DFT results

crystal	space group	case	expt.	functional	remark	calculated band gap [eV]
Sn2InPd8	C2/m	cell parameters taken from Au8InSn2	-	HSE	-	0.00
FeCaSrN2	C2/m	-	-	AK13	-	0.90
BiInCs2I6	Fm-3m	+3% biaxial (111) strain at constant perpendicular cell length	-	TPSSh	-	1.37
antiperovskite SnSr3O	-	(001)-plane biaxial strain: -2%	-	TPSS	-	0.00
CrW2Te4Se2	P3m1	ferromagnetically ordered	-	r²SCAN	-	0.00
TiSn2Te2Se4	C2/m	-3% biaxial (001) strain at constant perpendicular cell length	-	HSE	-	0.00
HgZn2CdSe3Te	Cm	Cm-ordered, unlike-pair fraction 50%	-	GGA-PBEsol	doubtful: the gap is so narrow that the bands may be crossed or inverted	0.12
Ge4Sb2S7	R-3m	-2% uniaxial strain along [1-100]	-	vdW-DF-cx	-	0.27
SrSc2O4	Ama2	-	-	r²SCAN	-	3.99
C16H4Br4N4	P-1	+3.6% biaxial (100) strain at constant perpendicular cell length	-	HSEsol	-	2.37
chalcopyrite CuAlSe2	I-42d	-	band gap = 2.65 eV (chalcopyrite, 110 K)	GLLB-SC	-	2.56
C4H10Se	P1	-	-	r²SCAN+D3(BJ)	-	3.90